First-principles data

TPSS gives Ta3Nb3C4N2 (Pm) (remark: doubtful: it includes the strain energy of another functional's geometry) a mixing enthalpy with respect to Pm TaNbN2 and Pm TaNbC2 of -10.89 meV atom⁻¹.